{"formula": "Be4IrAl", "sg": "F-43m", "xc": "DFT-r2SCAN", "calculated energy gap [eV]": 0.87}